Simulation summary

Calculations on a freestanding Hf₀.₅Zr₀.₅O₂ membrane with (001) faces and 6 cation layers, derived from the monoclinic P21/c polymorph (Hf and Zr in alternate planes, 2×1 cell, bare, doped with 1 Si for Hf per 53 Å² cell, dopants in the second cation layer at the face with the lower vacuum level before doping) with PBEsol on r²SCAN+rVV10 geometries (remark: the same calculation in r2SCAN+rVV10 missed its lab check) yield a segregation energy from the film's middle (negative if favorable) of -0.024 eV per Si.
Calculations on a polar o-phase (Pca21) ZrO₂ (111) film with 6 layers of metal ions and vacuum on both sides (c as the polar axis, 1×2 supercell of area 92 Å², positive and negative faces capped with 2 OH⁻ and 2 H⁺ respectively, 1 Zr replaced by Si in the cation layer nearest the positive face) with r²SCAN+rVV10 (remark: this method missed its lab check; includes a lasting rearrangement of the host) yield a segregation energy from the film's middle (negative if favorable) of -1.649 eV per Si.
With one-shot HSE06 on r²SCAN+rVV10 orbitals and geometries, we obtain for a polar o-phase (Pca21) HfO₂ (100) film with 6 layers of metal ions and vacuum on both sides (polar c axis, 1×2 lateral cell of 51 Å², no passivation, 1 substitutional Si on Hf in the first cation layer) (remark: the same calculation in r2SCAN+rVV10 missed its lab check; the doped film is only metastable; includes the doped film's leaving its phase with the dopants in the middle) a segregation energy from the film's middle (negative if favorable) of 0.028 eV per Si.
With LDA on r²SCAN+rVV10 geometries, we obtain for an isolated slab of 6 cation layers cleaved from bulk rutile TiO₂ (P42/mnm) along the (110) plane (2x1 cell, bare film, Si-doped at 1 Ti sites, cell area 38 Å², dopants at the surface cation sites) (remark: the same calculation in r2SCAN+rVV10 missed its lab check) a segregation energy from the film's middle (negative if favorable) of -0.038 eV per Si.